DFT results

Task: estimate the HSE06@PBE result for ordered Mg0.5Zn0.5F2 (Cmmm, no. 65) (+4.5% shear strain between [010] and [001]).
Answer: calculated minimum vertical band gap 7.359 eV

Q: What does rigid-ion Morse (force field) give for Mn2TiSnO6 (R3)?
A: The wavenumber of the lowest-lying optical phonon at the Brillouin zone centre (negative if imaginary) is 126.6 cm^-1.